Computed values

formula & space group & case & method & remark & result \\
\hline
O vacancy near the amorphous HfO2/amorphous InGaZn4O7 interface & - & 0.6 Å into the amorphous InGaZn4O7 from interface 1, total charge 0, reaction: the O vacancy + H2 → 2 H on its cations & r2SCAN+rVV10 & one path at one site in one model; the H2 is bound to the site; the reactants have a lower arrangement; the products have a lower arrangement; not checked against measurements & ΔE = E_final − E_initial -1.32 eV \\
SiF2CH3* → CH3* + SiF2* on Si-terminated tetragonal WSi2(112) & - & - & optB88-vdW//rev-vdW-DF2 & the same calculation in rev-vdW-DF2 missed its lab check; only an estimate, as no saddle converged & ETS − EIS, with the adsorbed reactant as initial state 1.03 eV \\
ordered Hf0.5Zr0.5O2 & Pc & Al_Hf–N_O, ordered alloy, lowest-energy configuration for each charge state & HSE06 & not checked against measurements & relaxation volume (charge state +3, electron reservoir at the VBM) 2.8 Å^3; relaxation volume at charge +3, Fermi level at the bottom of the conduction band 8.1 Å^3 \\
the third intermediate in the aqueous cleavage of the Si-N bond of Si(NH2)F2-NHSiH3 (a cluster model of silicon nitride) by water (helped by H3PO4) & - & 3 further explicit waters, etchant at 1 mol/L, associative path; at this point: adduct & ωB97M-V/SMD//B3LYP-D4 & - & Wiberg index of the scissile Si–N bond to the leaving group 0.48; intrinsic atomic orbital partial charge on the central silicon atom 1.88 e; IAO-derived partial atomic charge on the N being displaced -0.93 e \\
iron–gold neutral-atom pair in isolation & - & classical trajectories on the repulsive branch of the lowest potential curve found, at the stated c.m. energy & scalar-relativistic MP2 & not checked against measurements & elastic momentum-transfer cross section Qm at 100 eV 4.37 Å² \\
boron–sulfur neutral-atom pair in isolation & - & most stable electronic state found & scalar-relativistic r2SCAN & - & energy of the HOMO with the atoms 1.3 Å apart -7.11 eV; energy of the HOMO with the atoms 1.4 Å apart -7.39 eV \\
the gas-phase dissociative electron attachment e⁻ + GeHFCl2 → GeFCl2⁻ + H & - & - & B2GP-PLYP-D3(BJ)//ωB97X-D3(BJ) & not checked against measurements & thermodynamic energy threshold E_thr at 0 K -0.44 eV \\
Σ11 (441)/(-2-25)[1-10] asymmetric tilt grain boundary in CsCl-type RhAl & - & - & PBEsol + Landauer transport & the same calculation in r2SCAN missed its lab check on pure metals' clean boundaries & areal resistance 4.76 fΩ m²; mean electron reflectance with the (441) grain as the incident side 66.9 %; mean electron reflectance with the (-2-25) grain as the incident side 67.9 %; Landauer–Büttiker conductance per unit area 0.1417 ×10¹⁵ S/m² \\
polar orthorhombic (Pca21) ZrO2 with Ca on 3.12% of the cation sites and Mo on 3.12% of the cation sites & - & stress-free, one quasi-random Zr30CaMoO64 cell, single domain, axis 1 the long one and 3 along the polarization as counted from fluorite & LDA & not checked against measurements & piezoelectric tensor component d33 -3.6 pm/V; piezoelectric tensor component d31 -1.8 pm/V; piezoelectric tensor component d32 -2.8 pm/V; piezoelectric tensor component d15 -2.2 pm/V; piezoelectric tensor component d24 9.8 pm/V; effective piezoelectric coefficient d33,f of a clamped film along c -5.15 pm/V \\
single Cu adatom on the Ru(0001) surface alloy with 25 at.% Al in the outermost layer & - & - & r2SCAN+rVV10 & this method missed its lab check on metal adatoms; the slab's magnetism may be an artefact; the added element's arrangement is assumed & adatom adsorption energy, E_ads = E(slab+atom) − E(slab) − E(atom) -3.552 eV \\
gaseous YF⁻ & - & doublet, anion of: yttrium monofluoride & ωB97X-D3(BJ) & more diffuse functions might bind the anion more & zero-point energy 0.030 eV; vibrational wavenumber in the harmonic approximation 486 cm⁻¹ \\
Rh atom occupying an Ni site in amorphous Ni50Zr50 & - & average over sites & RPBE on r2SCAN geometries & the same calculation in r2SCAN missed its lab check; a learned potential made the glass; only 1 site gave a value; sites were chosen for an easy hop of the host's atom & Q − Q_self for the vacancy hop, with Ni as the self-diffusing atom (barrier difference less binding) -0.01 eV \\
shorted PbTiO3 FeCAP (P4mm phase, (001) orientation) with SrO-terminated SrRuO3(001) on both sides & - & 17 cation planes thick, ending in TiO2, cubic perovskite SrRuO3 strained to fit the film, abrupt single-domain model, with Zr in place of all the outermost cations at its top interface, at the bottom electrode & spin-polarized r2SCAN+rVV10 on geometries relaxed without spin & the same calculation in r2SCAN+rVV10 missed its lab check; sensitive to spin; a band edge is near the Fermi level in r2SCAN+rVV10, so carriers may spill into the film; carriers spilled into the film in r2SCAN+rVV10, so barriers and fields reflect a pinned band edge, not the interface; includes any change in the interface's bonding & electron barrier change ΔΦn upon polarization switching (away from the electrode minus toward it) 1.89 eV \\
the reaction Co(EtCp)2(g) + 2 SiH2I2(g) → CoSi2(s) + 2 cyclo[C(CHCH3)CHCHCHCH](g) + H2(g) + 4 HI(g) & - & - & ωB97M(2) with measured sublimation enthalpies and rev-vdW-DF2's formation energy of the solid & the same calculation in ωB97M-V missed its lab check & ΔHr at 298 K 4.18 eV \\
neon–aluminum neutral-atom pair in isolation & - & lowest electronic state located, positive if the negative end points away from Al & scalar-relativistic r2SCAN & the basis may hold a barely bound electron too tightly & dipole moment at a separation of 0.125 Å -0.88 D \\
atomic F adsorbed on fluorinated bixbyite In2O3(111), with 3.4 bridging F per nm² & - & at an adsorbate coverage of 0.56 per square nanometre & HSE06-D3//r2SCAN+rVV10 & not checked against measurements; the program warned about an electronic state; a self-trapped state could be lower; the gap nearly closes, so it's sensitive to the cell and method & adsorption energy E_ads (negative = exothermic) -1.37 eV; adsorption energy relative to ½ F2 -0.59 eV \\
amorphous In-Ga-Zn-O (In:Ga:Zn = 2:3:1) & - & O atom (neighbours Ga at 1.91 Å (which has 3 O), Zn at 1.99 Å (4 O), In at 2.09 Å (5 O), Zn at 2.10 Å (5 O); 2.51 Å from the defect) at an O vacancy (charge +1; the missing O was bonded to 1 In and 2 Ga; nearest metals Ga at 1.8 Å, Ga at 2.0 Å, In at 2.3 Å, Ga at 3.4 Å and Zn at 3.6 Å) & LAK on r2SCAN geometries & a learned potential made the glass; this form is never the stable one in HSE06 & s-channel spin population in the atom's projector augmented-wave sphere 0.009 electrons; np↑ − np↓ within the atomic PAW sphere 0.068 electrons \\
hydrolysis of the Si-Si bond in Si(SiH3)2F-SiH3 (a cluster model of silicon) in aqueous solution & - & competing associative path, not the lowest found, 3 extra explicit waters, pure water & ωB97M-V/SMD//B3LYP-D4 & this method missed its lab check & activation free energy at 25 °C (largest rise from the reactants or any earlier minimum) 107.3 kJ/mol \\
amorphous MoO3 with 4.1 OH per nm² (a model of molybdenum's native oxide) & - & reaction O-H* + Hf(NMe2)4 → O-Hf(NMe2)3* + HNMe2 (Hf(NMe2)4 = tetrakis(dimethylamido)hafnium) at a full inhibitor layer of acetic acid (bound by AcOH + OH* → C2H3O2* + H2O; 4.1 per nm²), less one molecule per cell,, 1.46 nm² cell & r2SCAN+rVV10 & not checked against measurements; a structure isn't fully relaxed; from a constrained structure, not a true saddle; one patch of a glass that a learned potential made; the reference layer relaxed to a lower form; the true top may be higher & TS energy relative to separated reactants -1.67 eV \\
gaseous IrMeF3 & - & name: trifluoro(methyl)iridium & CCSD(T)//ωB97X-D3(BJ) & not checked against measurements & vertical detachment energy (VDE) of the anion 4.23 eV \\
β-Si3N4(0001) (NH2: 6.0 nm⁻², NH: 6.0 nm⁻²) & - & etch step (*N)2(*NH)Si(OH) + HF(g) + H2O(g) → (*N)2SiF(OH)···*NH2 + H2O(g) (HF adding across the Si-N back bond (to *NH), with H2O as the proton's relay), 1.50 nm² surface cell & rev-vdW-DF2//r2SCAN+rVV10 & not checked against measurements & total binding energy of the two coadsorbed reactants relative to the free molecules and surface (negative if bound) -1.23 eV; energy of reaction for infinitely separated reactants and products 0.65 eV; reaction energy from separated reactants to separated products at the most favorable site found 0.40 eV; energy of the adsorbed products relative to the separated reactants -0.02 eV \\
SiMe3(NHSiMe3) adsorbed on TiN(111), with a full layer of O in the places of the next N & - & not dissociated, surface concentration 0.68E14 cm-2 & r2SCAN+rVV10 & an idealized termination; a bond of the surface opens & total Bader charge summed over the adsorbate atoms, net of nuclear charge 0.19 e; adsorbate-induced work function change -1.92 eV \\
polar orthorhombic (Pca21) ZrO2 with Pb on 3.12% of the cation sites and compensating vacancies on 1.56% of the O sites & - & σ = 0, one Zr31PbO63 SQS supercell, coherent polarization reversal with polar/spacer layer exchange & PBEsol & not checked against measurements & ferroelectric switching barrier 47.6 meV per formula unit; energy of the switched state relative to the initial state, with the dopant sites unchanged 24.5 meV per formula unit; half the switched polarization along c 50.0 μC/cm2 \\
vacuum-separated HfO2 (111) slab containing 5 cation planes and constructed from the non-centrosymmetric orthorhombic structure (space group Pca2_1) & - & polar c axis, +1.5% in-plane biaxial strain, unpassivated & r2SCAN+rVV10 & not checked against measurements & average cation Bader charge in cation layer 1 (counted from the positive polar surface) 2.63 e; average cation Bader charge in cation layer 2 (counted from the positive polar surface) 2.67 e; average cation Bader charge in cation layer 3 (counted from the positive polar surface) 2.67 e; average cation Bader charge in cation layer 4 (counted from the positive polar surface) 2.67 e; average cation Bader charge in cation layer 5 (counted from the positive polar surface) 2.64 e \\
reaction Ru(PF3)* → Ru* + PF3* on Ru/Si-terminated CsCl-type RuSi(110) & - & - & rev-vdW-DF2 & this method missed its lab check; the saddle has no imaginary mode on a rigid slab; the surface itself rearranges; an earlier saddle may be higher & ETS − EIS, with the adsorbed reactant as initial state 1.00 eV \\
Mo(NH)Cl3* → Mo(HCl)NCl2* on the Mo/N-terminated β-Mo2N(001) surface & - & - & harmonic transition-state theory on r2SCAN+rVV10//rev-vdW-DF2 & the same calculation in rev-vdW-DF2 missed its lab check on barriers; a bond is so stretched that an adsorbate may be little more than its pieces; no saddle was found on the path & log10 of the reverse rate constant in s⁻¹ at 300 °C 12.4 \\
vanadium–indium neutral-atom pair in isolation & - & lowest-energy state found, with respect to the isolated atoms & scalar-relativistic PBE0 & not checked against measurements & interatomic potential energy U(r) at r = 1.2 Å 67.73 eV; interatomic potential energy U(r) at r = 1.3 Å 45.19 eV; interatomic potential energy U(r) at r = 1.4 Å 30.20 eV; interatomic potential energy U(r) at r = 1.5 Å 20.28 eV; interatomic potential energy U(r) at r = 1.6 Å 13.62 eV; interatomic potential energy U(r) at r = 1.8 Å 5.549 eV \\
Si0.5Ge0.5(100)-(2×1), one Cl per dimer atom, with 3.3 Cl per nm² then replaced by F & - & 1.23 nm² surface cell & HSE06//r2SCAN+rVV10 & one random arrangement of the alloy; r2SCAN+rVV10 missed its lab check on level shifts & vacuum potential energy step change from the unmodified surface, relative to the deep-slab potential 0.31 eV \\
Fe_Ga defect near the interface between amorphous Al2O3 and the amorphous InGaZnO4 beneath it & - & z = 2.3 Å into amorphous InGaZnO4, with z = 0 at interface 1 & HSE06 & one site in one model; the glass itself may hold the carrier; this method missed its lab check & (+2/+1) charge transition level above the a-InGaZnO4 VBM 0.30 eV \\
a-InGaZnO4 (low density, 4.75 g/cc) & - & O atom (bonded to 1 In and 3 Zn; 3.88 Å from the defect) at an O vacancy (charge +2; the missing O was bonded to 2 In and 2 Zn; nearest metals Zn at 1.9 Å, Zn at 2.3 Å, In at 2.3 Å, In at 3.0 Å and Zn at 3.3 Å) & r²SCAN & such values missed their lab check; a learned potential made the glass; the structure isn't a minimum in HSE06; includes a lasting rearrangement of the glass & electric quadrupole coupling constant C_Q of the O-17 nucleus 2.83 MHz; quadrupolar asymmetry 0.62 \\
ZrO2 + 12.5 at.% Nd (cation basis), orthorhombic Pbca, antipolar, with 3.12% of O sites empty to balance the dopant charge & - & 0 GPa, Zr28Nd4O62 quasirandom supercell, single configuration & r²SCAN & not checked against measurements; the polar phase is strongly distorted & energy relative to the polar o-phase (Pca2_1) 5.7 meV per formula unit \\
amorphous Ga2O3 & - & O atom (bonded to 3 Ga at 1.81 to 2.03 Å), defect-free, quenched sample 3 & LAK on r2SCAN geometries & such values missed their lab check; a learned potential made the glass & electric quadrupole coupling constant C_Q of the O-17 nucleus 4.49 MHz \\